Fe<sub>5</sub>As<sub>4</sub> (space group I4/m) | DFT-r2SCAN | bulk elastic modulus: 94 GPa
ordered Cs<sub>1.5</sub>K<sub>0.5</sub>LiPO<sub>4</sub> (space group P2<sub>1</sub>/m) | DFT-r2SCAN | bulk elastic modulus: 30 GPa